Computed values

crystal, space group, system, theory, remark, result
Cs2RbTaS2Se2, Fmm2, -, DFT-r2SCAN, -, hole mass (harmonic mean over directions) 1.802 m_e; shear modulus (Hill average) 4.79 GPa; Young's modulus (Hill average) 13.01 GPa; energy of mixing from Rb3TaS2Se2 and Cs3TaS2Se2 in the Fmm2 structure 9.350 meV/atom; Poisson's ratio (Hill average) 0.359; longitudinal speed of sound in a polycrystal 2.303 km/s
ordered InP0.5Sb0.5, -, "(110)-oriented film, approximately 9 Å thick, with N on the outermost P sites", DFT-HSE06, -, theoretical smallest direct gap 1.107 eV
KSnH, P21/m, "(010) surface, 6.9 Å film", DFT-HSE06, -, ionization energy 3.09 eV
(100) Hf2PdSi2 surface, Immm, 5.7 Å thick, DFT (LDA), -, theoretical band gap 0.00 eV
rutile-type IrO2, -, "Ca_Ir, site fraction 1/8", DFT-HSE06, -, density of states within about 0.4 eV of the Fermi level 0.328 states/eV per atom
CaV3Sb4, Fmmm, -, DFT-r2SCAN, -, lattice constant a 5.602 Å; lattice constant b 9.755 Å; lattice constant c 24.12 Å
MnFe3Co, -, "(010)-oriented film, approximately 8 Å thick, indexed in the unit cell of the ordered structure", DFT-r2SCAN, doubtful, work function 4.89 eV
(111) L12 Pt3In surface, -, 9.2 Å thick, DFT-HSE06, doubtful: it includes the strain energy of another functional's geometry, surface energy 1.46 J/m2